Simulation summary

According to MACE-MPA-0 (machine-learned potential), the niobium ruthenium palladium silicide Nb2RuPd3Si4 [P-4m2, no. 115] (at 15 GPa) has a volume per atom of 14.4 Å3/atom.

According to HSE06+BSE, Gd2CN2O2 [P-3m1, no. 164] (remark: doubtful) has a binding energy Eb of the lowest-energy direct exciton of 0.679 eV and a n(589 nm) with excitonic effects of 2.056.

According to DFT-PBEsol, the Co-Pt-Ni compound CoPt3Ni4 [Imm2, no. 44] ((100)-plane biaxial strain: -1%) has a magnetization M of 0.71 μB/atom.

At the DFT-HSE06 level, M'-type LuTaO4 shows a computed lowest direct band-gap energy E_dir of 6.025 eV and a median energy of optical transitions of 10.64 eV.